Computed values

formula	symmetry	method	mean atoms-in-molecules (AIM) charge on Ca [e]	mean atoms-in-molecules (AIM) charge on Zn [e]	mean atoms-in-molecules (AIM) charge on F [e]
tetragonal CaF4Zn	I41/amd	r2SCAN meta-GGA	1.71	1.47	-0.80